Calculated properties

[r²SCAN+rVV10] Sn6Te5S (space group C2/m, no. 12): N(E_F) with SOC = 0.008 per eV per atom